## wurtzite gallium(III) nitride, Nb at the Ga position (NbGa), charge +1, spin 1/2, about C1 symmetry, nucleus: Ga with 4 N at 1.92 to 1.97 Å, 3.24 Å from the atom with the most spin
hybrid DFT (HSE06) results
nuclear quadrupole coupling constant (NQCC) of gallium-69: 13.3 MHz
η: 0.60
Voronoi atomic spin population ρ: 0.009 electrons
N<sub>s</sub>↑ − N<sub>s</sub>↓ in the atom's PAW sphere: 0.004 electrons
integrated p spin density inside the atomic PAW sphere: 0.006 electrons